Simulation summary

rutile-type TiO2–SnO2 superlattice with (100) interfaces, alternating 3 and 3 cation layers, zero stress, space group P2, axes of the ideal rutile cell by r²SCAN+rVV10 (remark: not checked against measurements; the cell is polar, so this may be a frozen ferroelectric's response; undoped rutile TiO2 comes out much too soft) => ionic contribution to the polarization based on formal charges 14.5 μC/cm²